crystal  space group  method  calculated band gap E_g [eV]
RaPbO₃  I4/mcm, No. 140  r²SCAN  0.0
TlCu₂SbS₄  Ama2, No. 40  HSE  1.6
Cs₂AuPO₄  C2/m, No. 12  r²SCAN  3.1
Li₂PbMg₃O₆  C2/m, No. 12  r²SCAN  2.6
NaTl₆In₇S₁₄  R3̄, No. 148  HSE  1.4
ReRuB₂  P6̄m2, No. 187  r²SCAN  0.0
MgGa(BO₃)(CO₃)  R3, No. 146  r2SCAN+rVV10  4.5
TiP  P63/mmc  r²SCAN  0.0
AgScS₂  P3m1, No. 156  G0W0 with spin-orbit coupling  2.9
Li₃La₆ZnIn₃Se₁₆  R3c, No. 161  r2SCANh  3.0
RbHf₆(CN₂)₂F₂₁  Fmm2, No. 42  r2SCANh  4.6
CaRe₄B₄  P4₂/n, No. 86  r²SCAN  0.0